amorphous InGaZnO_x (In/Ga/Zn molar ratio 2/1/2), In atom (bonded to 6 O at 2.08 to 2.25 Å), quenched structure 2, no defects by r2SCAN meta-GGA (remark: such values missed their lab check, which had only other elements; a learned potential made the glass; the sign means little, as η is near 1) → ¹¹⁵In C_Q 177 MHz, EFG tensor asymmetry 0.92
two-atom system of uncharged C and Cs in free space, lowest electronic state found, classical scattering, repulsive part of the potential, vs. center-of-mass energy by scalar-relativistic PBE0 (remark: not checked against measurements) → momentum transfer cross-section σmt at a collision energy of 100 eV 3.14 Å², momentum transfer cross-section σmt at a collision energy of 300 eV 1.75 Å², momentum transfer cross-section σmt at a collision energy of 1000 eV 0.812 Å², momentum transfer cross-section σmt at a collision energy of 3000 eV 0.351 Å²
hydroxylated m-HfO2(-111) with terminal and bridging OH coverages of 2.3 and 2.3 nm⁻², F atom (bonded to C, and to Hf of the surface) of intact adsorbed hexafluorobutadiene, adsorption density 0.76 nm⁻² by PBEsol ΔSCF on r²SCAN+rVV10 geometries (remark: not checked against measurements; a bond of the surface opens) → F 1s XPS peak shift on the binding-energy scale (zero at F bonded to C in gas-phase C4F6, with its heavy neighbor 1.31 Å away) -1.33 eV
near-interfacial nitrogen vacancy in the Si2N2O/Si(001) system, at a depth of 0.7 Å in amorphous Si2N2O from interface 2, 3-fold coordinated by Si by HSE06 hybrid DFT (remark: one site in one model; the defect moves or rebonds away from this site) → total spin magnetic moment (q = 0) 1 μ_B, smallest Si-Si interatomic distance across the vacant site (charge state 0) 2.99 Å, Hirshfeld spin on the main spin-bearing atom, Si, q = 0 0.42 μ_B
ruthenium thermal ALD on the Ru(10-15) surface by alternating Ru(Me-amd)2(CO)2 and HCOOH pulses, doses: 10 Pa for 2 s then 100 Pa for 10 s, with 5 s purges, Me-amd: N,N'-dimethylacetamidinate by a mean-field microkinetic model on RPBE//rev-vdW-DF2 (worse than guessing on published processes) (remark: this model missed its lab check; every site acts as a step edge in the model; the precursor already loosens a ligand as it lands; the model has no sink for the precursor's carbon, so any that stays limits growth; unlimited, CVD-like growth from an endless supply of gas) → net growth per cycle (GPC) of Ru at 300 °C 41 atoms/nm², net growth per cycle (GPC) of Ru at 400 °C 34 atoms/nm²
the aqueous cleavage of the Si-O bond of Si(OH)2-O in the ring Si(OH)2O(SiH2O) (a cluster model of strained SiO2) by water, 3 further explicit waters, in pure water, associative path by LC-ωPBE-D3(BJ)/SMD//B3LYP-D4 (remark: this method missed its lab check) → Gibbs free energy of association of the separated reactants into the reactant complex at 25 °C 9.0 kJ mol⁻¹, activation free energy from the separated reactants to the first transition state (Si–O bond formation) at 25 °C 23.9 kJ mol⁻¹, relative free energy ΔG of the adduct IM1 at 25 °C (separated reactants taken as zero) 1.5 kJ mol⁻¹, ΔG of the second intermediate vs. separated reactants (adduct, 25 °C) 18.2 kJ mol⁻¹, free energy of the third transition state (Si-O bond breaking) with respect to the isolated reactants at 25 °C 32.4 kJ mol⁻¹, ΔGPC relative to isolated reactants (T = 25 °C) -84.8 kJ mol⁻¹
reaction InH(OH)2(g) → InH(OH)(g) + OH(g) by B2GP-PLYP-D3(BJ)//ωB97X-D3(BJ) (remark: not checked against measurements) → ΔE_diss(0 K) 3.73 eV
the gas-phase protolysis NbCl5 + CH3CH(CH3)OH → Nb(CH3CH(CH3)O)Cl4 + HCl by PW6B95-D3(BJ)//ωB97X-D3(BJ) (remark: the same calculation in ωB97M-V missed its lab check on activation energies) → enthalpy of activation at 298 K (singlet pathway, from separated reactants) -10.0 kJ mol⁻¹
wurtzite-structure GaN containing 4.17 at.% zinc and 4.17 at.% tin relative to total cations, zero pressure, one Ga44Zn2Sn2N48 SQS, single-domain state by r²SCAN+rVV10 (remark: this method missed its lab check) → piezoelectric coefficient d33 2.9 pm/V, piezoelectric coefficient d31 -1.5 pm/V, piezoelectric coefficient d15 -3.5 pm/V, d33,f (clamped film, along c) 2.14 pm/V
Si-terminated ZrSi2(021) slab with W substituted at one Si site 5.3 Å below the surface, axes c < a < b, W relaxes off the site by RPBE on rescaled rev-vdW-DF2 geometries (remark: the same calculation in rev-vdW-DF2 missed its lab check on pure metals) → substitution energy E_sub (W on the Si site, elemental solid reference states) 2.96 eV
clean TiO2 anatase (101), ordered monolayer of the amine C10H6F17N (R-NH2 → RNH2*, R = 1H,1H,2H,2H-perfluorodecyl) by BEEF-vdW on rev-vdW-DF2 geometries (remark: not checked against measurements; a small difference, which magnifies errors) → grafting energy per additional molecule between grafting densities of 2.07 and 2.58 nm⁻² (negative = favourable) -1.7 eV, grafting energy per additional molecule between grafting densities of 2.58 and 3.45 nm⁻² (negative = favourable) -2.0 eV
intermediate in the aqueous cleavage of the Si-O bond of Si(OCH3)2(CH2CH2CH3)-OCH3 by acid hydrolysis with H3O⁺, 3 further explicit waters, etchant at 1 mol/L, associative path; at this point: adduct by B3LYP-D4/C-PCM → Si–O(leaving group) distance 2.174 Å
hydrogen-terminated germanium (100)-(2×1) with one hydrogen atom at each end of every dimer, band of the Ge-H stretch of GeH bonded to three Ge (5 modes per cell) at the reacting site before the step Ge-H* + Hf(NEtMe)4 → Ge-Hf(NEtMe)3* + HNEtMe, slab model with a cell area of 1.3 nm² by DFT (PBEsol) (remark: not checked against measurements) → per-cell infrared absorption intensity for light polarized normal to the surface 110 km/mol
a shorted capacitor of polar (Pca21) Hf0.5Zr0.5O2 (001) between O-ended RuO2(100) electrodes, 8 cation planes thick, ordered alloy, rutile RuO2 strained to fit the film, abrupt single-domain model, polarization counted from cubic fluorite by r²SCAN+rVV10 (remark: not checked against measurements; sensitive to spin; the film became distorted at an interface) → D at the film center 30.6 μC/cm²
a-InGaZnO4 (cooling rate 3 K/ps), O atom (bonded to 2 In, 1 Ga and 1 Zn at 1.98 to 2.16 Å), quenched structure 1, no defects by r²SCAN with semicore states (remark: such values missed their lab check; a learned potential made the glass) → ¹⁷O NMR quadrupolar coupling parameter C_Q 1.26 MHz
SiH2Cl2 adsorbed on GaN(0001) with OH on 3/4 of the top Ga atoms and H2O on the remaining 1/4, non-dissociative adsorption, θ = 0.95 nm⁻² by r²SCAN+rVV10 in VASP (remark: not checked against measurements; the slab has an unscreened polarization field; the surface is metastable, as it has a lower form; at best metastable, as a reacted form is lower in r2SCAN+rVV10; a bond of the surface opens) → energy of adsorption, negative when adsorption is favorable -0.69 eV